Zn2NBr, sheet
functional: LAK
electron affinity χ: 3.39 eV

In2SbBr, sheet, on the lattice of In2SbCl
functional: vdW-DF-C09
remark: doubtful
electron affinity χ: 2.98 eV

Hg₃AsSe₄I, 2D sheet
functional: LDA
remark: doubtful
electron affinity χ: 3.61 eV

SiV₂MoO₁₀, 2D sheet, +3% in-plane uniaxial strain perpendicular to the shortest lattice vector, other dimensions fixed
functional: LDA
electron affinity χ: 6.60 eV

silver(I) bromide, 2D sheet
functional: PBEsol
electron affinity χ: 4.56 eV

Mo2S3Se, sheet
functional: PBEsol
remark: doubtful
electron affinity χ: 3.84 eV

indium monosulfide, 2D sheet, uniaxial strain of +2.4% parallel to the shortest primitive vector, no Poisson relaxation
functional: AM05
electron affinity χ: 4.55 eV

ordered W₀.₅Mo₀.₅S₂, 2D sheet, +1.5% equibiaxial in-plane strain
functional: HSEsol
electron affinity χ: 4.15 eV

BiSb₃Se₂Te₄, 2D sheet, +0.5% equibiaxial in-plane strain
functional: PBE+D3(BJ)
electron affinity χ: 4.44 eV

MoSSe, sheet
functional: r²SCAN
remark: doubtful
electron affinity χ: 4.02 eV

ordered Hf₀.₈Zr₀.₂S₂, 2D sheet, uniaxially strained in-plane by +3%, normal to a shortest lattice vector
functional: HSE06@PBE
electron affinity χ: 4.72 eV

SnSSe, 2D sheet
functional: r2SCAN+rVV10
electron affinity χ: 5.17 eV

platinum diselenide, 2D sheet
functional: PBEsol
electron affinity χ: 4.34 eV

CaZnCl₄, 2D sheet
functional: PBE+D3(BJ)
electron affinity χ: 3.75 eV

SnPtS₂Se₂, 2D sheet
functional: WC
electron affinity χ: 4.71 eV

BiInSb₂Te₆, 2D sheet, +1.2% equibiaxial in-plane strain
functional: PBE+D3(BJ)
remark: doubtful
electron affinity χ: 4.56 eV